{"compound": "monoclinic Pb2BiNbO6 (lead bismuth niobium oxide)", "space_group": "C2/m, monoclinic", "method": "PBEsol", "vt (polycrystal) [km s⁻¹]": 1.911, "Debye characteristic temperature from elastic data [K]": 261.3}
{"compound": "orthorhombic TaV5Sn6 intermetallic", "space_group": "Immm, orthorhombic", "method": "PET-MAD-S 1.6 (machine-learned potential)", "vt (polycrystal) [km s⁻¹]": 2.927, "Debye characteristic temperature from elastic data [K]": 353.1}
{"compound": "SrZnAl2O5", "space_group": "C2", "method": "PBEsol", "vt (polycrystal) [km s⁻¹]": 2.617, "Debye characteristic temperature from elastic data [K]": 382.8}
{"compound": "monoclinic NbNiPt intermetallic", "space_group": "C2/c, monoclinic", "method": "r2SCAN", "vt (polycrystal) [km s⁻¹]": 2.536, "Debye characteristic temperature from elastic data [K]": 348.2}
{"compound": "triclinic Cu2GaAlSeS3", "space_group": "P1, triclinic", "method": "PBEsol", "vt (polycrystal) [km s⁻¹]": 2.836, "Debye characteristic temperature from elastic data [K]": 354.8}
{"compound": "orthorhombic VMoIrRh intermetallic", "space_group": "Pmmm, orthorhombic", "method": "HSE06", "vt (polycrystal) [km s⁻¹]": 3.389, "Debye characteristic temperature from elastic data [K]": 468.5}
{"compound": "monoclinic Hf2Ta3NbC4 (hafnium tantalum niobium carbide)", "space_group": "C2, monoclinic", "method": "PET-OMAD-S (machine-learned potential)", "vt (polycrystal) [km s⁻¹]": 3.330, "Debye characteristic temperature from elastic data [K]": 461.6}
{"compound": "Hf3ZrIr4As4", "space_group": "P-43m", "method": "BEEF-vdW", "vt (polycrystal) [km s⁻¹]": 2.154, "Debye characteristic temperature from elastic data [K]": 267.9}
{"compound": "orthorhombic Mo2BC", "space_group": "Amm2, orthorhombic", "method": "PBEsol", "vt (polycrystal) [km s⁻¹]": 3.907, "Debye characteristic temperature from elastic data [K]": 607.0, "experiment": "MoC0.5B0.5 (alloy, orthorhombic, Cmcm): Debye temperature 536 K (calorimetric, computed per mole of metal atoms only, low-temperature specific heat)"}
{"compound": "triclinic Hg3Mg2Zn2Se7 (mercury magnesium zinc selenide)", "space_group": "P1, triclinic", "method": "PET-OMat-S (machine-learned potential)", "vt (polycrystal) [km s⁻¹]": 1.754, "Debye characteristic temperature from elastic data [K]": 194.1}
{"compound": "triclinic Hg4Zn4Se7S", "space_group": "P1, triclinic", "method": "MACE-MPA-0 (machine-learned potential)", "vt (polycrystal) [km s⁻¹]": 1.669, "Debye characteristic temperature from elastic data [K]": 186.8}
{"compound": "orthorhombic YAgZrS4 (yttrium silver zirconium sulfide)", "space_group": "Imma, orthorhombic", "method": "PBEsol", "vt (polycrystal) [km s⁻¹]": 2.357, "Debye characteristic temperature from elastic data [K]": 278.5}
{"compound": "orthorhombic Sr4Li3AgAs4 (strontium lithium silver arsenide)", "space_group": "Imm2, orthorhombic", "method": "PBEsol", "vt (polycrystal) [km s⁻¹]": 2.767, "Debye characteristic temperature from elastic data [K]": 318.3}
{"compound": "ReFe4", "space_group": "I4/mmm", "method": "PBEsol", "vt (polycrystal) [km s⁻¹]": 3.022, "Debye characteristic temperature from elastic data [K]": 443.5}
{"compound": "triclinic RbCdYBr3Cl3", "space_group": "P1, triclinic", "method": "PBEsol", "vt (polycrystal) [km s⁻¹]": 1.198, "Debye characteristic temperature from elastic data [K]": 123.2}
{"compound": "orthorhombic Cs3Au2Br (cesium gold bromide)", "space_group": "Immm, orthorhombic", "method": "PBEsol", "vt (polycrystal) [km s⁻¹]": 0.954, "Debye characteristic temperature from elastic data [K]": 88.88}